| formula | symmetry | system | functional | CBM depth below vacuum [eV] |
|---|---|---|---|---|
| (1 0 0) Mg1 Te3 Zn2 surface | I-4m2, tetragonal | slab thickness = 10.9 Å | DFT-LDA | 3.9 |